Calculated properties

orthorhombic Bi2SeS2 (Pnma, #62) / r2SCAN+rVV10 / G 12 GPa / elastic modulus 33 GPa
tetragonal ZrNbGa (I4/mmm, #139) / r2SCAN+rVV10 / G 49 GPa / elastic modulus 132 GPa